Calculated properties

## YCu2ScTe4 (space group P2/m)
DFT-HSE06 results
calculated band gap: 0.73 eV

## Pt2AlO6 (space group Pnnm)
DFT-r2SCAN results
calculated band gap: 0.00 eV

## TaNaKCl6 (space group P-31c)
r2SCAN+rVV10 results
calculated band gap: 0.38 eV

## BiAg3Br2Cl6 (space group C2/m)
DFT-HSE06 results
calculated band gap: 0.27 eV

## Ca4Te3Br2 (space group C2/m)
DFT-HSE06 results
calculated band gap: 2.97 eV

## Rb3At2Br (space group Immm)
DFT-HSE06 results
calculated band gap: 4.07 eV

## Pb5InBr11 (space group C2/m)
r2SCAN+rVV10 results
calculated band gap: 2.38 eV

## nickel nitrate (Ni(NO3)2) (space group Pa-3)
DFT-HSE06 results
calculated band gap: 5.27 eV

## InMgF3 (space group C2/m)
DFT-HSE06 results
calculated band gap: 2.89 eV

## CoLi8N3 (space group C2/m)
DFT-HSE06 results
calculated band gap: 1.48 eV

## pyrite-type MnSe2 (space group Pa-3)
DFT-HSE06 results
calculated band gap: 1.61 eV

## Cu2Bi2O2TeS (space group P4mm)
DFT-HSE06 results
calculated band gap: 0.55 eV

## MnLaRbS3 (space group Cmcm)
DFT-HSE06 results
calculated band gap: 3.03 eV

## Ni2BaAsP (space group I4mm)
DFT-HSE06 results
calculated band gap: 0.00 eV

## Sm2EuBeO5 (space group P21/c)
DFT-HSE06 results
remark: 4f levels left out
calculated band gap: 2.50 eV

## Pd3TlH (space group Pm-3m)
DFT-HSE06 results
calculated band gap: 0.00 eV

## C24H34N4O6 (space group P-1)
DFT-HSE06 results
calculated band gap: 4.37 eV

## C6H6IKO4S (space group P21/c)
DFT-HSE06 results
calculated band gap: 4.67 eV

## CuYFrS3 (space group Cmcm)
DFT-HSE06 results
calculated band gap: 0.75 eV

## AlHf4N3 (space group P63/mmc)
DFT-HSE06 results
calculated band gap: 0.00 eV

## AmPdSr2O6 (space group P21/c)
DFT-r2SCAN results
calculated band gap: 0.00 eV

## Bi3Al2Ba2 (space group C2/m)
r2SCAN+rVV10 results
calculated band gap: 0.00 eV

## Sn3PdRh2Mg3 (space group P-62m)
DFT-HSE06 results
calculated band gap: 0.00 eV

## KCeON (space group R3m)
DFT-HSE06 results
calculated band gap: 3.21 eV

## AuGeSb (space group C2)
DFT-HSE06 results
calculated band gap: 0.00 eV

## C15H16AlN3O (space group P-1)
DFT-HSE06 results
calculated band gap: 3.02 eV

## FeLiRb2H6 (space group P-3m1)
DFT-HSE06 results
calculated band gap: 3.51 eV

## Hf2BBi (space group P63/mmc)
DFT-r2SCAN results
calculated band gap: 0.00 eV

## V2TaMgO6 (space group P1)
DFT-HSE06 results
calculated band gap: 1.46 eV

## C15H14BrN (space group Cc)
DFT-HSE06 results
calculated band gap: 3.40 eV

## C24H16Br4Cu2FeN8 (space group P-1)
DFT-HSE06 results
calculated band gap: 3.13 eV

## FeNa3H7 (space group P42/mnm)
DFT-r2SCAN results
calculated band gap: 2.09 eV